Computed values

1. Lu5PtTe4 in C2/m: r²SCAN+rVV10 net spin moment 0.00 Bohr magnetons per atom
2. tin fluoride SnF in P6/mmm: vdW-DF-cx net spin moment 0.00 Bohr magnetons per atom
3. potassium cadmium tin phosphide K₂Cd₂SnP in P4mm: r²SCAN (remark: the magnetic order is undecided) net spin moment 0.00 Bohr magnetons per atom
4. Fe2P-type Pt₂Ge: r²SCAN net spin moment 0.00 Bohr magnetons per atom
5. YSiBr in P-3m1: PBE net spin moment 0.00 Bohr magnetons per atom
6. NaMgF3 in Pnma: r²SCAN+rVV10 net spin moment 0.00 Bohr magnetons per atom
7. half-Heusler LuNiBi in F-43m: r²SCAN+rVV10 net spin moment 0.00 Bohr magnetons per atom
8. barium nickel silicide Ba₂NiSi in Pmmn: r²SCAN (remark: the magnetic order is undecided) net spin moment 0.07 Bohr magnetons per atom
9. tin tungsten selenide Sn₃W₈Se₁₉ in P3: r²SCAN net spin moment 0.00 Bohr magnetons per atom
10. sodium manganese arsenide NaMnAs in P4/nmm: r²SCAN+rVV10 net spin moment 0.00 Bohr magnetons per atom
11. Hg₃ScOF₇ in P3m1: r²SCAN+D4 net spin moment 0.00 Bohr magnetons per atom
12. Cu₂SiTe₃ in Imm2: r²SCAN net spin moment 0.00 Bohr magnetons per atom
13. intermetallic NbBi₄ in P4/mcc: r²SCAN+rVV10 net spin moment 0.00 Bohr magnetons per atom
14. InBF₄ in I4₁/amd: r²SCAN+rVV10 net spin moment 0.00 Bohr magnetons per atom
15. β-BeO: r²SCAN net spin moment 0.00 Bohr magnetons per atom
16. yttrium zirconium sulfide YZrS₂ in R-3m: r²SCAN net spin moment 0.00 Bohr magnetons per atom
17. lithium chromium hafnium nitride LiCrHf₂N₄ in I-4m2: r²SCAN net spin moment 0.00 Bohr magnetons per atom
18. pyrite-type SnO₂ in Pa-3: r²SCAN net spin moment 0.00 Bohr magnetons per atom
19. iridium phosphide IrP₂ in Pa-3: r²SCAN net spin moment 0.00 Bohr magnetons per atom
20. strontium platinum zinc germanide Sr₂PtZnGe₂ in Pmmn: r²SCAN+rVV10 net spin moment 0.09 Bohr magnetons per atom
21. thallium indium iodide TlInI₂ in R-3m: r²SCAN+rVV10 net spin moment 0.00 Bohr magnetons per atom
22. ScSCl in Pmmn: r²SCAN net spin moment 0.00 Bohr magnetons per atom
23. intermetallic SrCaCu₄Ga₂ in R-3m: r²SCAN+rVV10 net spin moment 0.00 Bohr magnetons per atom
24. lutetium thorium tin carbide Lu₃ThSn₂C₂ in P3m1: PBEsol net spin moment 0.00 Bohr magnetons per atom
25. Sr₃SiO in R-3c: HSE06 net spin moment 0.00 Bohr magnetons per atom
26. intermetallic Rh₂IrPt₄Cu₂ in Immm: PBEsol net spin moment 0.00 Bohr magnetons per atom
27. Tl3BiAs2 in R3m: r²SCAN net spin moment 0.00 Bohr magnetons per atom
28. TiAl2Si in I-4m2: r²SCAN net spin moment 0.00 Bohr magnetons per atom
29. intermetallic Cs₃Tl₅ in C2/c: r²SCAN+rVV10 net spin moment 0.00 Bohr magnetons per atom
30. zirconium vanadium oxide ZrV₂O₇ in R-3m: r²SCAN net spin moment 0.00 Bohr magnetons per atom
31. lithium bismuth antimonide LiBiSb₂ in P-3m1: r²SCAN net spin moment 0.00 Bohr magnetons per atom
32. CdSb2S4 in C2/m: r²SCAN+D4 net spin moment 0.00 Bohr magnetons per atom